Simulation summary

dissociation of adsorbed CCHCH₂CHC into adsorbed CCHCHCHC and H on Pt(111) | harmonic transition-state theory on rev-vdW-DF2 (remark: this method missed its lab check on barriers) | log10(k1/s⁻¹), forward step, T = 200 °C 2.5 | log10(k1/s⁻¹), forward step, T = 300 °C 4.4 | log10(k1/s⁻¹), forward step, T = 400 °C 5.7 | log10 of the reverse reaction rate per site in s⁻¹ at unit coverages and 300 °C 3.0
reaction HfCp(NH)* → Hf(NH)* + (Cp)* on Hf/N-terminated HfN(100) | harmonic transition-state theory on RPBE//rev-vdW-DF2 | log10(k1/s⁻¹), forward step, T = 200 °C -6.3 | log10(k1/s⁻¹), forward step, T = 300 °C -2.9 | log10(k1/s⁻¹), forward step, T = 400 °C -0.5 | log10 of the reverse reaction rate per site in s⁻¹ at unit coverages and 300 °C 7.2
the reaction Ni(dmap)2* → Ni(CH3N(CH3)CH2C(CH3)O)(dmap)* + H* on Ni/Si-terminated NiSi(111) precovered with 3.9 I per nm², 1.54 nm² cell, dmap: 1-dimethylamino-2-propoxide | harmonic transition-state theory on optB88-vdW//rev-vdW-DF2 (remark: the same calculation in rev-vdW-DF2 missed its lab check on clean surfaces' barriers; the saddle has no imaginary mode on a rigid slab; may be too fast, as any rise to the separated fragments isn't counted) | log10(k1/s⁻¹), forward step, T = 200 °C -8.6 | log10(k1/s⁻¹), forward step, T = 300 °C -4.7 | log10(k1/s⁻¹), forward step, T = 400 °C -1.9
reaction Al(CH3)2Cl* → Al(CH3)2* + Cl* on Al-terminated RuAl(100) precovered with 2.5 Me-amd per nm², 1.61 nm² cell, Me-amd: N,N'-dimethylacetamidinate | harmonic transition-state theory on rev-vdW-DF2 (remark: this method missed its lab check on clean surfaces' barriers; the saddle has no imaginary mode on a rigid slab; the layer rearranges into a higher form than its reference, and a lower one may exist; may be too fast, as any rise to the separated fragments isn't counted) | log10(k1/s⁻¹), forward step, T = 200 °C 9.3 | log10(k1/s⁻¹), forward step, T = 300 °C 9.9 | log10(k1/s⁻¹), forward step, T = 400 °C 10.4